We ran MACE-MPA-0 (machine-learned potential) on a trigonal BaLaPd2Sb2(11-20) slab [P-3m1] (6.8 Å thick) and found that its surface energy is 0.84 J/m².
We ran HSE on a neutral Co-on-Pt antisite in CoPtNi2Al4 [I4/mmm] (32-atom cell) and found that its density of states within about 0.4 eV of the Fermi level is 0.190 states/eV per atom, its spin polarisation near the Fermi level is 18.64 %, its net spin moment of the cell is 9.115 μB and its largest spin moment on one atom is 1.607 μB.